Calculated properties

Compound; Space group; System; Functional; Remark; Result
RhNi2Zn3; P4/mmm; (101) surface, 5.5 Å film; DFT-r2SCAN; -; WF 4.6 eV
(010) Ba2PdPH surface; #11; 8.8 Å thick; DFT-HSE06; -; calculated lowest direct bandgap 1.620 eV
PdNi3; C2/m; (010) surface, 6.4 Å film; DFT-r2SCAN; -; magnetization M 0.7 μ_B/atom
LaCu2SnSb; #67; Zn dopant on a Cu site (ZnCu) (5-fold site), 1 of 12 replaced; DFT-PBEsol; -; substitution energy 0.5 eV
(010) Bi3SbTe2 surface; #15; 7.0 Å thick; SevenNet-0 (machine-learned potential); -; surface energy per unit area 0.2 J/m²
Ta3VCu2; #38; -; DFT-r2SCAN; -; "ρ_calc 13.09 g cm⁻³; nearest-neighbor distance averaged over all atoms 2.668 Å; cell parameter a 3.494 Å; lattice constant b 4.160 Å; lattice constant c 12.58 Å; avg. distance from V to its 14 NNs 2.904 Å"
SrCa2Ir; #63; neutral missing Ir atom (VIr), 24-atom supercell, elemental reference states; DFT-PBEsol; -; formation energy 1.0 eV
V4N3; #139; Fe dopant on a vanadium site (Fe(V)) (5-fold site), 1 of 20 replaced; DFT-PBEsol; -; substitution energy 2.3 eV
MnSbS2Cl; Pnma; (010) surface, 7.5 Å film; DFT-r2SCAN; not the ground state; "nearest-neighbor distance averaged over all atoms 2.408 Å; distance between the top and bottom atomic planes of the slab 6.187 Å; closest atom–atom distance 2.351 Å"
Hf2RhAl3; R-3m; Fe substituting for Rh, 1 in 4; HSE03; -; "DOS near E_F (about ±0.4 eV) 0.583 states/eV per atom; spin polarization ratio near the Fermi energy 0.21 %; total spin magnetic moment of the cell 2.031 μ_B; max. atomic spin moment m_s 3.072 μ_B"
(001) BaNCOI surface; #62; 11.8 Å thick; DFT-HSE06; -; ionization potential (IP) 6.4 eV
(10-11) SrRu2O6 surface; #162; 10.2 Å thick; DFT (LDA); doubtful: it includes the strain energy of another functional's geometry; surface energy per unit area 1.1 J/m²